DFT results

1. free-standing (001) slab of polar orthorhombic (Pca21) ZrO2 with 6 cation layers, polar axis c, 1×2 cell, with 1 × (OH⁻ added on the positive face and H⁺ added on the negative face) per 53 Å² cell: one-shot HSE06 on r²SCAN+rVV10 orbitals and geometries (remark: not checked against measurements; sensitive to the arrangement of H; the k-mesh can miss a band edge) ionisation potential at the positive polar surface 8.79 eV, IE of the P⁻ face 7.57 eV, electron affinity (EA) on the face with positive polarisation charge 3.60 eV, electron affinity E_vac − EC on the side with negative bound polarization charge 2.38 eV, calculated energy gap (counting any surface states) 5.2 eV
2. unsupported (001) nanosheet comprising 6 cationic layers of m-HfO2 (P21/c), with 1 H2O taken up on each face per 26 Å² cell: r²SCAN+rVV10 (remark: not checked against measurements; sensitive to the arrangement of H; the k-mesh can miss a band edge) ionization energy averaged over both surfaces 7.12 eV, average electron affinity (EA) of the top and bottom surfaces 2.46 eV, calculated energy gap (counting any surface states) 4.7 eV
3. a free-standing (110) film of 6 cation layers cut from monoclinic (P21/c) Hf0.5Zr0.5O2, Hf and Zr in alternate planes, bare: r²SCAN+rVV10 (remark: the same calculation in HSE06 missed its lab check; the k-mesh can miss a band edge) ionization energy from the bulk VBM averaged over both surfaces 6.12 eV